formula, symmetry, case, method, remark, result
first intermediate in the aqueous cleavage of the Si-N bond of Si(NHSiH3)(OSiH3)(OH)-NHSiH3 (a cluster model of silicon oxynitride) by OH⁻, -, "3 further explicit waters, etchant at 1 mol/L, associative path; at this point: adduct", B3LYP-D4/C-PCM, -, distance between the central Si and the leaving N 1.767 Å
a-Si3N4 with 4.3 NH2/nm² and 4.3 NH/nm², -, "Si atom (in F3Si; bonded to 3 F, and to N of the surface) of reacted SiF4 (split into F3Si (on N) and F (on Si)), surface coverage 0.86 nm⁻²", r²SCAN ΔSCF on r²SCAN+rVV10 geometries, "not checked against measurements; one small patch, and a learned potential made the glass; the surface is metastable, as it has a lower form; other products may be lower", ΔE_B(Si 2p3/2) relative to Si bound to 4 F in SiF4(g) -3.95 eV; initial-state contribution to the Si 2p3/2 core-level shift relative to Si bonded to 4 F in gas-phase SiF4 -2.15 eV; final-state effect on the Si 2p3/2 core-electron binding energy shift from Si bonded to 4 F in gaseous SiF4 -1.80 eV
vapor-phase ligand metathesis of WOF4 with SiH2Cl2 giving WOClF3 and SiH2ClF, -, -, transition-state theory with Eckart tunneling on r²SCAN-D4//ωB97X-D3(BJ), "not checked against measurements; part of the path wasn't followed, so the barrier may be higher", decadic logarithm of the reaction rate constant in cm³ per molecule per second at 100 °C in the high-pressure limit -22.1; decadic logarithm of the reaction rate constant in cm³ per molecule per second at 200 °C in the high-pressure limit -20.5; decadic logarithm of the reaction rate constant in cm³ per molecule per second at 300 °C in the high-pressure limit -19.4; decadic logarithm of the reaction rate constant in cm³ per molecule per second at 400 °C in the high-pressure limit -18.6
O-vacancy defect near the interface of an amorphous HfO2 film on amorphous InGaZn4O7, -, "0.2 Å deep in a-HfO2 from interface 1, bonded to 2 Hf and 1 Zn, for E_F at the valence band edge of a-InGaZn4O7 and O2 molecules as the reservoir", HISS, one site in one model; includes a wider rearrangement of the stack; not converged with the cell's size; not checked against measurements, E^f (q = +1) 1.81 eV
the gas-phase protolysis SiH2Cl2 + N2H4 → SiHCl2NHNH2 + H2, -, -, ωB97X-D3(BJ), -, "ΔS‡(298 K, 1 bar) relative to separated reactants on the singlet surface -161.0 J/(mol K); ΔZPE‡ (singlet, relative to separated reactants) -7.2 kJ mol⁻¹"
SiCl4* on Si-terminated Mo3Si(110), -, -, r²SCAN+rVV10//rev-vdW-DF2, the same calculation in rev-vdW-DF2 missed its lab check on binding energies, adsorption free energy in the harmonic approximation at 200 °C and 10 Pa 0.70 eV; adsorption free energy in the harmonic approximation at 300 °C and 10 Pa 0.93 eV; adsorption free energy in the harmonic approximation at 400 °C and 10 Pa 1.16 eV
methylated a-SiO2 (SiOCH model) with 2.8 Si-CH3 and 1.4 OH per nm², -, "Ge2H6 adsorbed, 10 Pa gas pressure, 1.45 nm² cell", transition-state theory on r²SCAN+rVV10, not checked against measurements; one patch of a glass that a learned potential made; the slab may have a lower form, "base-10 logarithm of the equilibrium fractional coverage of the intact adsorbate at 250 °C, without reactions -8.4"
Ir6 cluster adsorbed on monolayer MoSe2, -, no chemical reaction with the support, HSE06+D3(BJ)//r²SCAN+rVV10, the same calculation in r2SCAN+rVV10 missed its lab check, energy of the heaped or upright form less the flat-lying form -1.43 eV
Mn-doped orthorhombic Pbcn HfO2 with 6.25% of cation sites doped and charge-compensating O vacancies on 3.12% of O sites, -, "fully relaxed, single Hf30Mn2O62 SQS", DFT (r2SCAN), not checked against measurements, computed band gap (counting any defect levels) 1.84 eV
a free-standing (11-20) film of 10 cation layers cut from wurtzite (P63mc) AlN, -, bare, r²SCAN+rVV10, not checked against measurements, "mean bond length in cation plane 1 from each surface, averaged over both sides 1.807 Å; mean bond length in cation plane 2 from each surface, averaged over both sides 1.883 Å; mean bond length in cation plane 3 from each surface, averaged over both sides 1.893 Å; mean bond length in cation plane 4 from each surface, averaged over both sides 1.887 Å; mean bond length in cation plane 5 from each surface, averaged over both sides 1.888 Å"
a-InGaZnO4 model prepared by cooling at 270 K/ps, -, "O atom (bonded to 1 In and 2 Ga; 3.77 Å from the defect) at an O vacancy (charge +2; the missing O was bonded to 2 Ga and 1 Zn; nearest metals Ga at 2.1 Å, Ga at 2.7 Å, Zn at 2.7 Å, Ga at 3.4 Å and Zn at 3.9 Å)", LAK on r²SCAN geometries, such values missed their lab check; a learned potential made the glass, ¹⁷O C_Q 5.14 MHz
aqueous-phase ligand substitution [Ba(H2O)9]²⁺ + H3SiO4⁻ → [Ba(H3SiO4)(H2O)7]⁺ + 2 H2O, -, "ligand, in any protonation state: silicate", r²SCAN-D4/SMD//B3LYP-D4 with 12 explicit outer waters, the same calculation in ωB97M-V/SMD missed its lab check; the method's mean absolute error on like measurements is 1.9 log units, log₁₀ K_bind (25 °C) -4.2
"atomic S adsorbed on bare Ge(100), with buckled dimers (p(2×2))", -, coverage 0.78 per nm², ωB97M-V//r²SCAN+rVV10, the same calculation in r2SCAN+rVV10 missed its lab check, adsorbate binding energy E_b (more negative = stronger binding) -3.91 eV
dimolybdenum carbide, "Pbcn, #60", "interstitial aluminum (Al_{i}) diffusion, a < c < b", DFT (r2SCAN), -, "Bader charge of Al in the lowest-energy configuration 1.63 e; m_Al, lowest-energy state 0.0 μB; ground-state relaxation volume 14.3 Å³; minimum Al-C distance in the ground state 2.26 Å; minimum Al-Mo distance in the ground state 2.37 Å"
"Al–Gd co-doped polar o-phase ZrO2 (Pca2_1) with Al on 6.25% and Gd on 6.25% of cation sites, compensated by vacancies on 3.12% of O sites", -, "zero external stress, one Zr28Al2Gd2O62 SQS supercell, one domain, index 1 for the long axis and 3 for the polar axis, pointing along P relative to fluorite", DFT-PBEsol, not checked against measurements; a more distorted form of the stress-free polar phase is lower, elastic constant C44 68 GPa; elastic constant C55 51 GPa; elastic constant C66 93 GPa
gas-phase reaction Te(tBu)2 + H2O → Te(tBu)(OH) + isobutane, -, -, ωB97M-V//PBE0-D3(BJ), not checked against measurements; the barrier from the reactants' complex may be much higher, "one-step activation enthalpy at 298 K relative to the separated reactants 237.8 kJ mol⁻¹; G_TS − ΣG(separated reactants) at 298 K and 1 bar, one step 278 kJ mol⁻¹; G_TS − ΣG(separated reactants) at 500 K and 1 bar, one step 307 kJ mol⁻¹; G_TS − ΣG(separated reactants) at 700 K and 1 bar, one step 336 kJ mol⁻¹"
zinc-blende gallium phosphide, "F-43m, #216", "defect pair of a substitutional oxygen impurity at the phosphorus site and a substitutional silicon impurity at the gallium site (O_{P}–Si_{Ga}), minimum-energy configuration at every charge state", hybrid DFT (HSE06), not checked against measurements, "Ω_rel at q = 0 -17.5 Å³; (dE_f/dε_∥)_min over orientations, (001) biaxial strain, tension positive, q = 0 19 meV/%; biaxial strain coefficient of the defect formation energy ((001) plane, tensile positive), highest value over all orientations, charge state 0 291 meV/%; minimum ∂E_form/∂ε over orientations, uniaxial tension along [110] with lateral relaxation, charge state 0 -12 meV/%; rate of change of the formation energy with uniaxial-stress tensile strain along [110], q = 0, highest value over orientations 163 meV/%"
InP (F-43m) with C replacing 3.7% of the P atoms (7.3×10²⁰ cm⁻³), -, "periodic impurity array (q = 0), undoped r2SCAN+rVV10 latt. params., w/o SOC", HSE06 on r²SCAN geometries, not checked against measurements, E_VBM − E_F 0.202 eV; E_C − E_F 1.446 eV
gaseous GaCl2(PH3)⁻, -, "singlet, in loosely held pieces, anion of: dichloro(phosphine)gallium", ωB97X-D3(BJ), -, vibrational zero-point energy 0.749 eV; harmonic wavenumber of the lowest-frequency vibration 46 cm-1; highest harmonic vibrational frequency 2519 cm-1
the reaction MoOBr4* → MoBr4* + O* on Mo(321), -, -, rev-vdW-DF2, this method puts whole depositions too far uphill, ΔE of reaction with adsorbates at infinite separation -1.59 eV
amorphous Al2O3, -, "one He atom, at one cell's bottleneck, in a ring of 4 Al and 4 O atoms, centred 1.91 Å from the nearest atom of the undisturbed glass, closest contact He to O 2.05 Å, at the transition state", r²SCAN+rVV10, a learned potential made the glass, net charge on the He atom by Bader partitioning -0.06 e; maximum atomic displacement of the glass 0.15 Å; host strain energy 0.19 eV
gas-phase ion-pair formation e⁻ + GeHMeCl2 → GeHMeCl⁺ + Cl⁻ + e⁻, -, -, PBE0-D3(BJ)//ωB97X-D3(BJ), not checked against measurements, thermochemical threshold E_th(0 K) 8.04 eV
"fluorinated beta-Ga2O3(010), 11.6 F/nm²", -, "ligand transfer F* + AlCl(CH3)2 → Cl* + AlF(CH3)2, which hands Cl to a top Ga atom (originally bonded to 3 F and 2 O), A = 1.37 nm² per surface cell", transition-state theory on RPBE//r²SCAN+rVV10, "r2SCAN+rVV10 missed its lab check on barriers; a higher saddle may lie on the way; a lower path may exist; the products lie above the transition state; the surface is metastable, as it has a lower form", "base-10 logarithm of the forward rate constant in s⁻¹ at 150 °C, with the adsorbed state as the initial state 8.3; base-10 logarithm of the forward rate constant in s⁻¹ at 250 °C, with the adsorbed state as the initial state 9.3; base-10 logarithm of the forward rate constant in s⁻¹ at 350 °C, with the adsorbed state as the initial state 9.9"
Ti(CH3)Cl3 adsorbed on the (131) surface of C54-phase TiSi2 with mixed Si/Ti termination (lattice parameters a < b < c), -, -, r²SCAN+rVV10//rev-vdW-DF2, "the same calculation in rev-vdW-DF2 missed its lab check; some starts fell apart, so it may be short-lived", "adsorption energy ΔE_ads (exothermic negative) -3.23 eV; formation energy referenced to solid Ti and gas-phase CH4, HCl and H2 -6.39 eV"